At the PBE0-D3(BJ)//ωB97X-D3(BJ) level, the oxidative addition [Rh(Me-amd)(CO)] + HF → [RhH(Me-amd)F(CO)] in the gas phase (Me-amd: N,N'-dimethylacetamidinate) (remark: the same calculation in ωB97M-V missed its lab check on activation energies) shows a 298 K activation enthalpy for the singlet channel measured from the separated-reactant asymptote of 6.1 kJ/mol. According to PW6B95-D3(BJ)//ωB97X-D3(BJ), the gas-phase oxidative addition MoHCp(CO)2 + Si2H6 → MoH(SiH3)2Cp(CO)2 (remark: the same calculation in ωB97M-V missed its lab check on activation energies) has a 298 K activation enthalpy for the singlet channel measured from the separated-reactant asymptote of -45.1 kJ/mol. According to PW6B95-D3(BJ)//ωB97X-D3(BJ), the gas-phase oxidative addition CoCp(CO) + HBr → CoHCpBr(CO) (remark: the same calculation in ωB97M-V missed its lab check on activation energies) has an enthalpy barrier at 298 K with respect to the free reactants on the triplet potential energy surface of 10.9 kJ/mol. At the PW6B95-D3(BJ)//ωB97X-D3(BJ) level, the gas-phase protolysis Ru(C2H5)Cp(CO)2 + PH3 → Ru(C2H5)(PH2)(CO)2 + CpH (remark: the same calculation in ωB97M-V missed its lab check on activation energies; the saddle lies below the separated products) shows a 298 K activation enthalpy for the singlet channel measured from the separated-reactant asymptote of 138.0 kJ/mol. According to ωB97M-V//ωB97X-D3(BJ), gas-phase CH3OH activation by IrCl(CO)2 through oxidative addition to yield IrH(CH3O)Cl(CO)2 (remark: this method missed its lab check on activation energies) has a 298 K activation enthalpy for the singlet channel measured from the separated-reactant asymptote of 34.3 kJ/mol. According to r²SCAN-D4//ωB97X-D3(BJ), the bimolecular gas-phase exchange TaI5 + SiCl4 → TaClI4 + SiCl3I (remark: not checked against measurements) has a 298 K activation enthalpy for the singlet channel measured from the separated-reactant asymptote of 100.1 kJ/mol. At the r²SCAN-D4//ωB97X-D3(BJ) level, the gas-phase conversion of SiH3N(CH3)2 to SiH3NHC(CH3)3 via protonolysis by (CH3)3CNH2 with release of HN(CH3)2 (remark: the same calculation in ωB97M-V missed its lab check on activation energies) shows a 298 K activation enthalpy for the singlet channel measured from the separated-reactant asymptote of 89.4 kJ/mol. At the r²SCAN-D4//ωB97X-D3(BJ) level, the bimolecular gas-phase exchange TaH3F2 + SiH4 → TaH4F + SiH3F (remark: not checked against measurements; the saddle lies below the separated products) shows a 298 K activation enthalpy for the singlet channel measured from the separated-reactant asymptote of 92.0 kJ/mol. At the CCSD(T)//ωB97X-D3(BJ) level, the gas-phase conversion of Si(OCH3)3(OH) to Si(OCH3)2(OH)2 via protonolysis by H2O with release of CH3OH (remark: the same calculation in ωB97M-V missed its lab check on activation energies) shows a 298 K activation enthalpy for the singlet channel measured from the separated-reactant asymptote of 85.4 kJ/mol. At the ωB97M-V//ωB97X-D3(BJ) level, the gas-phase conversion of Nb(CH3O)5 to Nb(NH2NH)(CH3O)4 via protonolysis by N2H4 with release of CH3OH (remark: this method missed its lab check on activation energies; the saddle lies below the separated products) shows a 298 K activation enthalpy for the singlet channel measured from the separated-reactant asymptote of 10.1 kJ/mol. According to PBE0-D3(BJ)//ωB97X-D3(BJ), the gas-phase reaction CoCp2 + SiF(OSiH3)3 → CoCpF + Si(OSiH3)3(cyclo[CHCHCHCHCH]) (second reactant: a molecular model of a fluoride; surface modeled: silica) (remark: not checked against measurements; the saddle lies below the separated products) has an enthalpy of activation at 298 K relative to the separated reactants on the quartet path of 128.4 kJ/mol. At the PBE0-D3(BJ)//ωB97X-D3(BJ) level, the gas-phase ligand exchange Ru(Me-amd)2(CO)2 + SiH(CH3)3 → RuH(Me-amd)(CO)2 + Si(CH3)3(N(C(CH3)(NCH3))(CH3)) (Me-amd: N,N'-dimethylacetamidinate) (remark: not checked against measurements; part of the path wasn't followed, so the barrier may be higher) shows a 298 K activation enthalpy for the singlet channel measured from the separated-reactant asymptote of 80.4 kJ/mol.